{"formula": "monoclinic HfO2", "sg": "P21/c", "case": "N on O's site next to interstitial Li, charge 0, on the O site with 4 Hf at 2.14 to 2.25 Å", "xc": "DFT-r2SCAN", "Bader effective charge of an individual Hf atom at a distance of 2.0 Å from the defect center [e]": 2.56, "Bader effective charge of an individual O atom at a distance of 2.2 Å from the defect center [e]": -1.34, "Bader effective charge of an individual O atom at a distance of 2.3 Å from the defect center [e]": -1.33, "Bader effective charge of an individual Hf atom at a distance of 2.3 Å from the defect center [e]": 2.61, "O Bader charge averaged over 4 atoms located 2.6 Å from the center of the defect [e]": -1.35, "Bader effective charge of an individual Hf atom at a distance of 2.6 Å from the defect center [e]": 2.60}